Simulation summary

Crystal; Space group; Theory; Remark; Mixing enthalpy with respect to Imm2 In₅NAs₄ and Imm2 Al₅NAs₄ [meV atom⁻¹]
Al3In2NAs4; Imm2; AM05; doubtful: it includes the strain energy of another functional's geometry; 56.62